Task: estimate the DFT (r2SCAN) result for an O atom (bonded to 2 Ga and 1 Zn; 3.16 Å from the defect) at an O vacancy (charge +2; the missing O was bonded to 2 Ga and 1 Zn; nearest metals Ga at 2.0 Å, Ga at 2.4 Å, Zn at 2.9 Å, Ga at 3.0 Å and Zn at 3.7 Å) in a-Ga-Zn-O (cation ratio Ga:Zn = 2:1) (remark: such values missed their lab check; a learned potential made the glass; includes a lasting rearrangement of the glass).
Answer: electric quadrupole coupling constant C_Q of the O-17 nucleus 5.78 MHz and quadrupolar asymmetry 0.53

Task: estimate the ωB97M-V//ωB97X-D3(BJ) result for gaseous Hf(vinyl)(NMe2)2 (name: bis(dimethylamido)(vinyl)hafnium) (remark: not checked against measurements).
Answer: AEA 0.09 eV

Q: What does transition-state theory on ωB97M-V//r2SCAN+rVV10 give for the reaction O-SbCl2* + Se(SiMe3)2 → O-SbCl(Se(SiMe3))* + SiMe3Cl (ligand swap with a co-reactant; following O-H* + SbCl3 → O-SbCl2* + HCl; the grafted Sb is bonded to one O of the surface) on SiO$_2$(101) surface (α-cristobalite) bearing 4.9 OH/nm² as single silanols (in-plane supercell area 1.63 nm²) (remark: not checked against measurements; a higher saddle may lie on the way)?
A: The log₁₀ of the first-order rate constant for reaction from the adsorbed state, in s⁻¹, at 100 °C is -5.8, the log₁₀ of the first-order rate constant for reaction from the adsorbed state, in s⁻¹, at 200 °C is -2.1, the log₁₀ of the first-order rate constant for reaction from the adsorbed state, in s⁻¹, at 300 °C is 0.3 and the log₁₀ of the first-order rate constant for reaction from the adsorbed state, in s⁻¹, at 400 °C is 1.9.

Task: estimate the rev-vdW-DF2//r2SCAN+rVV10 result for the removal of one surface atom as H2O(g) on amorphous HfO$_2$ surface with an initial OH density of 6.7 nm⁻², after uptake of 0.8 HF nm⁻² (1.20 nm² slab cell) (remark: not checked against measurements; a rebuilt layer, which a real surface needn't reach; an upper bound; one patch of a glass that a learned potential made).
Answer: lowest-energy removal cost among the sites examined, any ligands taken off the surface 1.31 eV

Task: estimate the harmonic transition-state theory on r2SCAN+rVV10//rev-vdW-DF2 result for the reaction Rh(MeCp)(chd)* → Rh(cyclo[C(CH2)CHCHCHCH])(chd)* + H* on Rh(211) (chd: 1,3-cyclohexadiene) (remark: the same calculation in rev-vdW-DF2 missed its lab check on barriers; an adsorbate's ring lies on the surface, and has nearly left its metal; the slab's lower magnetic state isn't used).
Answer: log10(k$_f$/s⁻¹) at 200 °C 9.4, log10(k$_f$/s⁻¹) at 300 °C 10.0 and log10(k$_f$/s⁻¹) at 400 °C 10.4

Task: estimate the rev-vdW-DF2 result for the reaction CH2CH* → CH2C* + H* on Al-terminated NiAl(100).
Answer: C–H distance in the transition state, breaking bond 1.75 angstrom, magnitude of the imaginary vibrational wavenumber at the saddle point, slab kept rigid 827 cm-1, transition-state net Bader charge of the adsorbate -2.36 e and zero-point vibrational energy correction to the forward reaction barrier -0.13 eV

Task: estimate the hybrid DFT (HSE06) result for Pca2_1 ZrO$_2$:(La,Sc) with 6.25% La and 6.25% Sc on the cation sublattice and 3.12% charge-compensating V_O on the O sublattice (0 GPa, Zr$_{28}$La$_2$Sc$_2$O$_{62}$ quasirandom supercell, single configuration, single domain, 1-axis on the long axis, 3-axis on the polarization vector as defined from cubic fluorite) (remark: not checked against measurements; a more distorted form of the stress-free polar phase is lower).
Answer: piezoelectric modulus d$_{33}$ -1.5 pm/V, piezoelectric modulus d$_{31}$ -2.8 pm/V, piezoelectric modulus d$_{32}$ -3.0 pm/V, piezoelectric modulus d$_{15}$ -2.9 pm/V, piezoelectric modulus d$_{24}$ 7.1 pm/V and d33,f (clamped film, along c) -3.26 pm/V

Q: What does ωB97M-V/C-PCM//B3LYP-D4 give for the aqueous cleavage of the Si-Si bond of Si(SiH3)(OH)2-SiH3 (a cluster model of silicon) by HF2⁻ (2 further explicit waters, etchant at 1 mol/L, associative path) (remark: this method missed its lab check)?
A: The G$_{rel}$ of the reactant complex (RC) at 25 °C, with the infinitely separated reactants set to zero is 6.9 kJ/mol, the G$_{rel}$ of the 1st TS (Si–F formation with 2-fold H transfer, 25 °C, separated reactants as reference) is 46.0 kJ/mol, the free-energy difference at 25 °C (first intermediate, an adduct, minus separated reactants) is 21.5 kJ/mol, the G$_{rel}$ of the second TS (Si–Si bond rupture, 25 °C, zero at the isolated reactants) is 48.8 kJ/mol, the free energy of intermediate 2, with the bond cleaved and a new group on the centre, relative to the isolated reactants at 25 °C is 29.1 kJ/mol and the product-complex free energy at 25 °C, referenced to the free reactants is -112.2 kJ/mol.

Task: estimate the HISS result for a Si dangling bond (backed by three Si, a centre of the Pb family) with added Cl near the interface of SiO$_2$ on Si(110) (depth in Si = 0.8 Å, relative to interface 2) (remark: one site in one model; shallow levels aren't counted; a lower structure may be missing).
Answer: stable charge q for E$_V$ ≤ E$_F$ ≤ E$_C$ of Si 0.00 e

Q: What does detailed balance with unit sticking on optB88-vdW//rev-vdW-DF2 give for CH3CH(CH3)NCHCH3 adsorbed on Co/Si-terminated CoSi2(110) (remark: the same calculation in rev-vdW-DF2 missed its lab check on binding energies)?
A: The log10 of the rate constant for desorption in s⁻¹ at 200 °C is -0.1, the log10 of the rate constant for desorption in s⁻¹ at 300 °C is 3.1 and the log10 of the rate constant for desorption in s⁻¹ at 400 °C is 5.4.

Task: estimate the ωB97M-V/SMD//B3LYP-D4 with no outer waters result for the monoanion [WOF(OH)$_3$]⁻ in water solution (distorted trigonal bipyramidal, doublet).
Answer: WBI(W–F) 0.53, Wiberg index of the tungsten–oxo bond 1.67 and W-OH bond order (Wiberg) 0.70

Task: estimate the ωB97M-V/SMD//B3LYP-D4 result for the reaction of H$_3$O⁺(aq) with the SiO$_2$ model cluster Si(OSiH$_3$)(OH)$_2$-OSiH$_3$ that hydrolyzes the Si–O bond (associative pathway, 4 additional explicit waters, etchant concentration 1 mol/L) (remark: this method missed its lab check; the change with temperature is unreliable; probably too high, as the hydronium must stay beside the bond).
Answer: activation free energy at 80 °C (largest rise from the reactants or any earlier minimum) 93.5 kJ/mol, log10(k$_{Eyring}$/s⁻¹) per bond at 80 °C with 1 mol/L etchant -1.0, activation free energy at 160 °C (largest rise from the reactants or any earlier minimum) 111.3 kJ/mol and log10(k$_{Eyring}$/s⁻¹) per bond at 160 °C with 1 mol/L etchant -0.5

Q: What does DD-RSH-CAM give for Cr on the Al site (Cr$_\text{Al}$) in ordered AlSb$_{0.75}$As$_{0.25}$ (P-43m) (ordered alloy) (remark: this method missed its lab check on levels)?
A: The full width at half maximum of the emission band at 300 K for electron capture at charge 0 is 0.19 eV.

Q: What does DFT (r2SCAN) give for interstitial O near the interface of SiO$_2$ with the ±c faces of 4H-SiC (SiO$_2$/4H-SiC(000-1) C-face interface 2, 0.6 Å into the amorphous SiO$_2$, neighbours 2 Si at q = 0 and 2 Si at q = -2) (remark: one site in one model; shallow levels aren't counted; includes a wider rearrangement of the stack; its rebonding leaves an atom further out short of a bond; the defect moves or rebonds away from this site)?
A: The thermodynamically stable charge state with E$_F$ at the 4H-SiC valence band maximum is 0.00 e and the stable charge q for a Fermi energy at the 4H-SiC conduction-band edge is -2 e.

Task: estimate the r2SCAN ΔSCF result for a Si vacancy adjacent to F on the O site (V$_\text{Si}$–F$_\text{O}$) in zircon-type hafnium silicate (charge -3, atom: Hf with 7 O at 1.97 to 2.41 Å and 1 F at 2.21 Å, 2.2 Å from the defect) (remark: such values missed their lab check, which had only other elements; the frozen core may make Hf's shifts 10 to 20% too large).
Answer: Hf 4f XPS chemical shift relative to the defect-free host -1.21 eV, Hf 4f initial-state CLS vs. defect-free bulk -1.25 eV and screening contribution to the Hf 4f binding-energy shift with respect to the pristine crystal 0.04 eV

Task: estimate the DFT (PBEsol) result for interstitial C at the coincidence interface of B20 CoSi(001) with N-terminated TiN(111) (interfacial solute density of one atom per 1.15 nm², 6:15 surface cells in coincidence at 0°, TiN side strained by 1.5% and -2.4%) (remark: the same calculation in r2SCAN missed its lab check; an idealized interface, with no sites tried inside the TiN; the interface was relaxed in a higher electronic state).
Answer: Rice-Wang strengthening energy per solute atom (positive = strengthening, negative = embrittling), solute remaining on the TiN surface -0.53 eV

Task: estimate the hybrid DFT (HSE06) result for La on the Zn site (La$_\text{Zn}$) in zincblende zinc sulphide (remark: this charge state isn't settled).
Answer: shortest La–S bond length, q = +1 2.65 angstrom and lanthanum displacement from the lattice site in the +1 charge state 0.27 angstrom

Task: estimate the PBE0-D3(BJ) on r2SCAN+rVV10 geometries result for the reaction Ge-Se + CH3OH → Ge-OCH3 + H-Se of one molecule with one Ge-Se bond in amorphous GeSe (at one 2.4 Å bond picked as typical, with the attacked Ge bonded to 2 Se and 2 Ge, and the leaving Se to 2 Ge at an angle of 96° to the bond) (remark: a learned potential made the glass; the search may have missed a lower form).
Answer: calculated E$_g$ (supercell, Γ, product state) 1.85 eV

Task: estimate the DFT (PBEsol) result for the band of the symmetric Si-Cl stretch of Cl bonded to Si (mixed with the skeletal bend at Si bonded to two Cl, O and Si; the 3rd highest in wavenumber of 3 such; one mode per cell) at the reacting site before the step O-H* + O-Si(SiCl3)Cl2* → (O)2Si(SiCl3)Cl* + HCl (earlier: Si2Cl6 binds at O-H and loses Cl as HCl; SiCl3 = trichlorosilyl) on amorphous InGaZnO4 with 6.9 OH per nm² (1.2 nm² cell) (remark: not checked against measurements; one small patch, and a learned potential made the glass).
Answer: IR intensity per cell from the dynamic dipole normal to the surface 17 km/mol

Q: What does RPBE//rev-vdW-DF2 give for atomic Cl adsorbed on Al-terminated θ-CuAl2(001) precovered with 19.2 H per nm² (1.46 nm² cell) (remark: the same calculation in rev-vdW-DF2 missed its lab check on clean surfaces; the surface itself rearranges)?
A: The ΔE$_{ads}$ (negative for stable adsorption) is -3.14 eV and the ΔE$_{ads}$ relative to the clean surface (positive = weaker adsorption) is 0.44 eV.

Task: estimate the HSE06 on r2SCAN geometries result for an O atom (bonded to 2 Ga and 1 Zn; to 3 Ga without the defect; 2.34 Å from the defect) at an O vacancy (charge +2; the missing O was bonded to 2 In, 1 Ga and 1 Zn; nearest metals In at 2.0 Å, Zn at 2.0 Å, In at 2.4 Å, Ga at 2.6 Å and Ga at 3.6 Å) in amorphous indium gallium zinc oxide with an atomic ratio of In:Ga:Zn = 2:3:1 (remark: such values missed their lab check; a learned potential made the glass).
Answer: electric quadrupole coupling constant C_Q of the O-17 nucleus 4.10 MHz

Task: estimate the LAK on r2SCAN geometries result for a Ga atom (bonded to 4 O; 3.17 Å from the defect) at interstitial H (charge +1; as a hydroxyl; nearest metals In at 2.5 Å, Zn at 2.5 Å, Zn at 2.8 Å, In at 2.9 Å and In at 3.0 Å) in amorphous In-Ga-Zn oxide (In:Ga:Zn = 3:2:1) (remark: such values missed their lab check; a learned potential made the glass).
Answer: NQCC C_Q for Ga-71 16.2 MHz

Q: What does r2SCAN with half a core hole give for an O atom (neighbours Ga at 1.82 Å (which has 4 O), Zn at 2.03 Å (4 O), In at 2.11 Å (6 O)) in amorphous indium gallium zinc oxide with an atomic ratio of In:Ga:Zn = 1:2:1 (pristine, quenched model 8, 1 eV broadening, energies calibrated against the measured ZnO peak) (remark: such values missed their lab check; a learned potential made the glass)?
A: The O K-edge absorption threshold (taken at a cross-section of 0.25 Mb) is 531.84 eV, the intensity-weighted mean energy of the O K-edge absorption (528–548 eV) is 538.75 eV, the O K-edge NEXAFS peak position (1st of 3) is 533.7 eV, the energy position of oxygen K-edge XANES peak 2 of 3 is 537.9 eV and the O K-edge photoabsorption peak location (no. 3 of 3) is 542.9 eV.

Q: What does hybrid DFT (HSE06) give for tetragonal (P42/nmc) Hf0.5Zr0.5O2 with Y on 6.25% of the cation sites and P on 6.25% of the cation sites (stress-free, one quasi-random Hf14Zr14Y2P2O64 cell) (remark: not checked against measurements; the tetragonal cell is distorted, and is tetragonal only on average)?
A: The calculated electronic band gap (counting any defect levels) is 5.80 eV.

Task: estimate the harmonic transition-state theory on RPBE//rev-vdW-DF2 result for Ti(CH$_3$)Cl$_3$* splitting into TiCl$_3$* and CH$_3$* on the (111) facet of C54-TiSi$_2$, Si-terminated, with 17.6 Ti per nm² preadsorbed (slab cell with a surface area of 1.36 nm²) (remark: the program warned about an electronic state; it may split as it lands; may be too fast, as any rise to the separated fragments isn't counted).
Answer: log10(k$_f$/s⁻¹) at 200 °C 6.0, log10(k$_f$/s⁻¹) at 300 °C 7.2 and log10(k$_f$/s⁻¹) at 400 °C 8.1

Q: What does optB88-vdW//rev-vdW-DF2 give for HCOOH* → CHOH* + O* on Ir(111) with 2.5 nm⁻² of preadsorbed N,N'-dimethylacetamidinate (1.61 nm² cell, Me-amd: N,N'-dimethylacetamidinate) (remark: the same calculation in rev-vdW-DF2 missed its lab check on clean surfaces' barriers)?
A: The activation energy from the adsorbed reactant is 1.04 eV and the reverse activation barrier from the separately adsorbed products is 0.53 eV.

Task: estimate the DFT (r2SCAN) result for O vacancy in amorphous In–Sn–O with a cation ratio In:Sn of 5:1 (remark: a learned potential made the glass; probably too shallow; leaves out levels buried in the valence band; some of its traps are shallow in r2SCAN, and may ionise in a larger cell).
Answer: standard deviation over sites of the occupied Kohn-Sham defect level, charge 0 0.18 eV

Task: estimate the HSE06-D3(BJ)//r2SCAN+rVV10 result for the reaction O-H* + O-HfCl3* → (O)2HfCl2* + HCl (later ligand exchange; following O-H* + HfCl4 → O-HfCl3* + HCl; the grafted Hf is bonded to two O and one OH of the surface) on amorphous Ta$_2$O$_5$ with 4.7×10¹⁴ OH/cm² (in-plane supercell area 1.27 nm²) (remark: not checked against measurements; may be largely strain; one patch of a glass that a learned potential made).
Answer: E$_{rxn}$ to fully separated products 1.13 eV, reaction energy, final state = products on the surface before desorption 0.84 eV and energy cost of desorbing the gaseous product from the surface 0.28 eV

Task: estimate the r2SCAN+rVV10 result for the ligand transfer F* + AlCl(CH3)2 → Cl* + AlF(CH3)2, which hands Cl to the added Zr atom (originally bonded to 6 F; already with 2 Cl in place of as many F) on β-ZrF$_4$(100) with one added ZrF$_4$ unit (1.54 nm² slab cell) (remark: this method missed its lab check on barriers; a higher saddle may lie on the way; a lower path may exist; the barrier may be largely the molecule's release from another site).
Answer: E(TS) − E(adsorbed state) 1.24 eV, E$_{TS}$ − E$_{separated}$ reactants -0.51 eV, backward barrier from the adsorbed product state 0.44 eV and highest overall barrier between any state and a later state, with the desorption step counted 1.94 eV

Task: estimate the r2SCAN+rVV10 on r2SCAN geometries result for an extra Be atom in organosilicate glass (SiCOH) with two methyl groups to three Si (charge +2, Fermi level at mid-gap, mean over cells' lowest sites) (remark: not checked against measurements; the glass is a bond-switching model).
Answer: solution energy with respect to elemental bulk Be 1.51 eV and E$_{sol}$ vs. isolated Be atom -2.37 eV

Q: What does r2SCAN+rVV10 give for the band of the N-H stretch of hydrogen-bonded NH bonded to two Si (one mode per cell) at the reacting site after the step N-H* + SiPh(OMe)3 → N-SiPh(OMe)2* + MeOH on NH$_2$/NH-terminated β-Si$_3$N$_4$(0001) (6.0 NH$_2$ nm⁻², 6.0 NH nm⁻²) (1.5 nm² per periodic cell) (remark: not checked against measurements; the product may have lower forms)?
A: The IR intensity per cell from the dynamic dipole normal to the surface is 65 km/mol.

Q: What does DD-PBE0 on r2SCAN geometries give for an extra Ni atom in amorphous As2Se3 (charge +2, Fermi level at mid-gap, mean over cells' lowest sites) (remark: not checked against measurements; a learned potential made the glass; the guest binds to a flaw of the glass in some cells)?
A: The E$_{sol}$ vs. isolated Ni atom is -3.31 eV.